Simulation summary

- InGa$_{7}$Se$_{6}$S$_{2}$ (#156), uniaxial ε_[11$\bar{2}$0] = +2%, ε$_{⊥}$ = 0: MACE-MPA-0+D3(BJ) (machine-learned potential) lowest zone-center optical phonon frequency (negative if imaginary) 10.81 cm-1
- SnPtS$_{3}$Se (#8), under uniaxial strain of +3% in the [001] direction: HSE06+D3(BJ) lowest zone-center optical phonon frequency (negative if imaginary) 94.36 cm-1
- PbCd$_{5}$Se$_{6}$ (#12), in the PbSn$_{5}$Se$_{6}$ lattice: SevenNet-l3i5 (machine-learned potential) (remark: doubtful: a control may not isolate what it is meant to, or may not be quite as described) lowest zone-center optical phonon frequency (negative if imaginary) -59.23 cm-1
- Mg$_{2}$Pd$_{3}$As (#166): HSE lowest zone-center optical phonon frequency (negative if imaginary) -65.18 cm-1
- wurtzite-kesterite Ag$_{2}$ZnSnS$_{4}$, under biaxial strain of -0.75% in the (001) plane: GGA-PBEsol lowest zone-center optical phonon frequency (negative if imaginary) 33.99 cm-1
- MgScPdNi (#216): HSE lowest zone-center optical phonon frequency (negative if imaginary) 107.6 cm-1
- In$_{3}$PAsSb (#8): GGA-PBEsol lowest zone-center optical phonon frequency (negative if imaginary) 43.86 cm-1, average lattice thermal conductivity at room temperature 11.67 W m⁻¹ K⁻¹, mean κ$_{lat}$ of the monoisotopic crystal at room temperature 11.70 W m⁻¹ K⁻¹
- C$_{6}$N$_{6}$O$_{3}$ (#176), at 2 GPa: r2SCAN+D3(BJ) lowest zone-center optical phonon frequency (negative if imaginary) 80.25 cm-1